Calculated properties

Ag2 As1 Cl6 K1 in R3, #146, constrained to the KAg2SbCl6 lattice / M06-HF / computed bandgap 8.9 eV
Co2 Hf1 Ni1 Si5 in P3m1, #156, uniaxial strain ∥ [0001]: +0.8% / GGA-PBEsol / volume per atom 14 A^3/atom
Zr2NiGa3 in R-3m / PET-OMat-S (machine-learned potential) / lowest optical-branch frequency at the BZ center (negative for an imaginary mode) 91.10 cm⁻¹
Mo2 Nb1 S8 Sn1 in Amm2, #38, uniaxial strain ∥ [001]: -2.4% / r2SCAN+D3(BJ) / computed bandgap 0.0 eV
Hg6Cu in R-3m / r²SCAN / density of states within about 0.2 eV of the Fermi energy 0.287 states/eV per atom
C12H12N2Te2 in P-1, #2, under 2 GPa / rVV10 / CBM effective mass 0.79 m0
O6 Pd1 Sb2 Sr1 in R3, #146 / vdW-DF2 (remark: doubtful) / directionally averaged hole effective mass (harmonic mean) 5.724 m0
Fe2Rh5Cu in I4/mmm / GGA-PBEsol / length of lattice vector a 5.311 Å / lattice parameter c 7.313 Å / theoretical density 11.11 g/cm³ / ⟨dNN⟩ 2.621 Å
hafnium tin carbide MAX phase / GGA-PBEsol / ΔHf -0.9 eV per atom
chromium(II) selenide in P63/mmc, #194 / HSE (remark: doubtful: it includes the strain energy of another functional's geometry) / ΔHf -0.7 eV per atom
In1 V3 in Cmcm, #63 / r²SCAN / volume per atom 15 A^3/atom
A15 Cr3Ru / HSE / ν (Hill average) 0.332 / longitudinal sound speed in the polycrystalline material 7.003 km/s / transverse acoustic velocity vT in polycrystalline form 3.514 km/s / Debye temperature (elastic) 514.0 K